First-principles data

With r2SCAN+rVV10, we obtain for V_Y (q = 0) in Y₃NiZn₂Al₃ intermetallic [P-62m] (27-atom host supercell) an electronic density of states near the Fermi level (within about 0.4 eV) of 0.626 states/eV per atom.